{"compound": "C10H10Cl4MnN2", "space_group": "C2/c", "system": "(20-1) surface, ending in H over CH, from the bulk band edges", "method": "r²SCAN+rVV10", "conduction band minimum below the vacuum level [eV]": 4.37}
{"compound": "ScRhO3 (001)", "space_group": "P21/c", "system": "top layer half a layer of O, then Sc, Sc, 2 O, 2 O, 4 Rh, 2 O, 2 O, Sc, Sc and 4 O, from the bulk band edges", "method": "r²SCAN", "conduction band minimum below the vacuum level [eV]": 3.35}